Compound	Space group	System	Theory	V/N [Å^3/atom]
Ga2SeTe2	Imm2	-	HSE06	30.3
FeGaO4	I4_1md	biaxially strained by -1.6% in the (001) plane	CHGNet 0.3.0 (machine-learned potential)	10.2
C12H16CdN2S8	C2/m	-	rVV10	13.7
MnGe7SeTe7	Cm	-	r²SCAN	26.9
Pt2Si3	P6_3/mmc	at p = 8 GPa	LAK	15.4
Sn2Cd2SeTe3	P3m1	-	rev-vdW-DF2	37.5
Y3Rh2CuIn3	P-62m	-	r²SCAN	20.9
SnGeCSi5	P222	-3% uniaxial strain along [001]	PET-MAD-S 1.6 (machine-learned potential)	18.7
Nb3Ta2Mo2	R-3m	-	HSE06	17.1
TaNb2MoW12	Fmmm	at 12 GPa	HSE06	15.5
ordered Sc0.6In0.4N	Immm	biaxially strained by +3% in the (100) plane	PBEsol	12.3
AuRh7	Fm-3m	-	PET-MAD-S 1.6 (machine-learned potential)	14.2